Calculated properties

| Compound | System | Method | Remark | Local s spin magnetization inside the PAW sphere [electrons] | p-orbital spin population in the atom's PAW sphere [electrons] | d-orbital spin population in the atom's PAW sphere [electrons] |
|---|---|---|---|---|---|---|
| melt-quenched amorphous InGaZnO₄ (quench rate 270 K/ps) | In atom (neighbours O at 2.02, 2.11, 2.16, 2.20 and 2.26 Å; nearest metal Zn at 3.03 Å; 5.02 Å from the defect) at an O vacancy (charge +1; the missing O was bonded to 2 In and 2 Zn; nearest metals Zn at 1.9 Å, In at 2.2 Å, In at 2.3 Å, Zn at 2.5 Å and Zn at 3.2 Å) | r2SCAN | a learned potential made the glass; this form is never the stable one in HSE06 | 0.004 | 0.002 | 0.000 |